Formula  Symmetry  Case  Theory  Remark  Result
4H-SiC  -  magnesium-oxygen pair (Mg_{Si}–Oᵢ), 4H polytype, charge -1, spin 1/2, on the quasi-cubic site of Si, about Cs symmetry, nucleus: Si with 1 O at 1.63 Å and 3 C at 1.84 to 1.85 Å, 2.63 Å from the atom with the most spin  HSE06  -  net spin on the atom (in its Voronoi cell) 0.015 electrons; net s spin on the atom (in its PAW sphere) 0.006 electrons; net p spin on the atom (in its PAW sphere) 0.010 electrons; net d spin on the atom (in its PAW sphere) 0.003 electrons
m-HfO₂  -  barium-fluorine pair (Ba_{Hf}–F_{O}), O site type: 3 × Hf at mean 2.08 Å, spin polarization 1 μB at q = +2 and 0 μB at q = +1  r2SCAN  one charge would lose its carrier to a band; such barriers missed their lab check, and real ones can be far lower  classical capture barrier from the configuration-coordinate curves (electron capture at charge +2) 1.89 eV
bromellite (BeO)  -  Ptᵢ migration, path: the lowest for long-range travel within one plane, charge 0  PBEsol  a rival form or path lies close; not checked against measurements  migration volume (positive if pressure raises the barrier) -0.5 Å³; slope of the migration barrier with tensile biaxial strain in the (001) plane 76 meV/%; slope of the migration barrier with tensile strain under uniaxial stress along [100] (minimum over orientations) 10 meV/%; slope of the migration barrier with tensile strain under uniaxial stress along [100] (maximum over orientations) 46 meV/%
Ru  P63/mmc  randomly placed V atoms on Ru sites, 3.1 per 100 lattice sites  PBEsol  -  density of states at the Fermi level 0.81 states/(eV atom)
Si-O hydrolysis step in acidic wet etching of SiO₂ (modeled by the Si(OH)₂F-OSi(OH)₃ cluster) with aqueous H₃O⁺  -  2 additional explicit H₂O, etchant at 1 mol L⁻¹, associative reaction path  ωB97M-V/SMD//B3LYP-D4  this method missed its lab check; probably too high, as the hydronium must stay beside the bond  electronic energy of the product complex relative to the separated reactants -29.0 kJ/mol
a-Si₃N₄ terminated by F (4.3 nm⁻²) and NH (4.3 nm⁻²)  -  N atom (bonded to 2 C and Hf, and to Si of the surface) of intact adsorbed Hf(NMe2)4, at a coverage of 0.86/nm²  HSE06 ΔSCF on r2SCAN+rVV10 geometries  its lab check passed, but had no case like this; one small patch, and a learned potential made the glass; the surface is metastable, as it has a lower form  core-level N 1s binding energy (from the vacuum level of the adsorbate-free surface, calibrated to one measured line) 403.90 eV; core-level N 1s binding-energy shift (relative to the substrate's own line) 0.99 eV
zinc-blende InP  F-43m  interstitial P, charge +1, Cs symmetry, local vibrational mode: the 7th highest of 7 found about its light atoms, in a phonon gap  r2SCAN  its lab check passed, but had no case like this  harmonic wavenumber 196 cm-1
thermal-mode ALD Rh on Rh(111) (precursor: RhCl₃, co-reactant: H₂O)  -  doses: 10 Pa for 2 s then 100 Pa for 10 s, with 5 s purges  a mean-field microkinetic model on RPBE//rev-vdW-DF2 (worse than guessing on published processes)  this model missed its lab check; unlimited, CVD-like growth from an endless supply of gas; not yet steady  net Rh growth per cycle (300 °C) 32 atoms/nm²